Simulation summary

Ca$_{2}$GaRhO$_{5}$ (Cmc2$_{1}$, no. 36) by r2SCAN -> distance to the next valence band 0.00 eV
In2SbP (I-42d) by r2SCAN+rVV10 -> distance to the next valence band 0.01 eV